With r2SCAN+D4, we obtain for NaLi₂Sb (Fm3̄m, cubic) (remark: doubtful: it includes the strain energy of another functional's geometry) an energy of mixing from Li3Sb and Na3Sb in the Fm-3m structure of -29.34 meV/atom.